Calculated properties

compound	space group	case	theory	remark	defect formation energy [eV]
AgAsSe4Tl2	#1	neutral As-on-Se antisite defect (site 3 of 4), 32-atom supercell, referenced to the pure elements	DFT-r2SCAN	doubtful: it includes the strain energy of another functional's geometry	1.0
Cl6CsLiTe	#149	neutral native Cs interstitial, 27-atom supercell, referenced to the pure elements	LAK	doubtful: it includes the strain energy of another functional's geometry	-1.7
GaIr3La2	#166	neutral vacancy on the Ir sublattice, 24-atom supercell, referenced to the pure elements	DFT-r2SCAN	-	1.8
Ca2MgZn3	#166	neutral native Zn interstitial, 24-atom supercell, referenced to the pure elements	DFT-PBEsol	-	0.0